[DFT-PBEsol] monoclinic NbYO₄ (P2/c), started as Pc: formation energy from the elements = -3.30 eV per atom
[DFT-PBEsol] orthorhombic Al₅TaTi₂ (Pmm2): formation energy from the elements = -0.36 eV per atom
[DFT-PBEsol] tetragonal ZnCo₆GeC₂ (P4/mmm): formation energy from the elements = -0.07 eV per atom
[PET-OMat-S (machine-learned potential)] hexagonal Co₂Th (P6/mmm): formation energy from the elements = -0.23 eV per atom
[DFT (r2SCAN)] NaPbSi (P63/mmc): formation energy from the elements = 0.15 eV per atom
[DFT-PBEsol] orthorhombic CrNb₂Si₆ (C222): formation energy from the elements = -0.54 eV per atom
[SevenNet-0 (machine-learned potential)] tetragonal K₆O₂BrI (P4/mmm): formation energy from the elements = -1.36 eV per atom
[DFT-PBEsol] MnWB2 (Amm2): formation energy from the elements = -0.46 eV per atom
[DFT (LDA)] hexagonal MoTi₃S₈ (P6̄m2) (remark: doubtful: it includes the strain energy of another functional's geometry): formation energy from the elements = -1.25 eV per atom
[DFT (LDA)] tetragonal ZnPb₂O₃ (P4mm) (remark: doubtful: it includes the strain energy of another functional's geometry): formation energy from the elements = -1.25 eV per atom
[DFT (LDA)] rhombohedral Al₄Te₃ (R3̄m) (remark: doubtful: it includes the strain energy of another functional's geometry): formation energy from the elements = -0.14 eV per atom
[DFT-PBEsol] thortveitite-type Lu₂Si₂O₇: formation energy from the elements = -3.27 eV per atom
[MACE-MPA-0 (machine-learned potential)] cubic IrNi (Fd3̄m): formation energy from the elements = 0.05 eV per atom
[vdW-DF-cx] rhombohedral VPb₃PO₈ (R3m) (remark: doubtful: it includes the strain energy of another functional's geometry): formation energy from the elements = -2.01 eV per atom
[TPSS] orthorhombic VAgK₂Se₄ (Fddd) (remark: doubtful: it includes the strain energy of another functional's geometry): formation energy from the elements = -0.85 eV per atom
[DFT (LDA)] β-Ga₂O₃ (remark: doubtful: it includes the strain energy of another functional's geometry): formation energy from the elements = -2.20 eV per atom; vs expt.: formation enthalpy = -1080 kJ/mol, or -2.24 eV/atom (298 K)
[DFT-PBE] Ge3Hf3N8 (P-6) (remark: doubtful: it includes the strain energy of another functional's geometry): formation energy from the elements = -0.68 eV per atom
[optB88-vdW] trigonal Sn₂SbAuTe₅ (P3m1) (remark: doubtful: it includes the strain energy of another functional's geometry): formation energy from the elements = -0.07 eV per atom
[DFT-PBE] orthorhombic NiCoScY (Pmc2₁): formation energy from the elements = -0.32 eV per atom
[SevenNet-0 (machine-learned potential)] wurtzite AlSb, started as Cmc21: formation energy from the elements = -0.19 eV per atom; vs expt.: AlSb (zincblende, F-43m): formation enthalpy = -50.2 kJ/mol (300 K)
[revPBE] VNbSe4 (Cmmm) (remark: doubtful): formation energy from the elements = -0.64 eV per atom
[MACE-MPA-0 (machine-learned potential)] hexagonal Al₃Cr₂Hf₃ (P6₃/mcm): formation energy from the elements = -0.22 eV per atom
[DFT-PBE] tetragonal Zn₂PbMgTe₄ (P4̄m2): formation energy from the elements = -0.46 eV per atom
[DFT-PBEsol] monoclinic AlTa₂CN₂ (Pm): formation energy from the elements = -0.56 eV per atom